IrH(PF3)2* → Ir(PF3)2* + H* on Al/Ir-terminated IrAl(110) | rev-vdW-DF2 | TS Ir···H distance (bond cleavage) 2.24 Å | imaginary frequency of the transition state (magnitude, rigid slab) 430 cm-1 | net Bader charge of the adsorbate at the transition state -0.83 e | ZPE correction to E_a,fwd -0.03 eV